rev-vdW-DF2 run on Cl transfer to the surface (WO2Cl* → WO2* + Cl*) on the Si-terminated (112) slab of tetragonal WSi2 with a preadsorbed O layer of 12.9 atoms nm⁻², lateral cell area: 1.24 nm² (remark: the saddle has no imaginary mode on a rigid slab; the surface itself rearranges; the layer rearranges into a higher form than its reference, and a lower one may exist; may include a further rebuilding of the surface) finished: W-Cl distance in the transition state (breaking bond) = 2.64 Å, net Bader charge on the adsorbate in the transition state = -2.20 e, zero-point correction to the forward barrier = -0.01 eV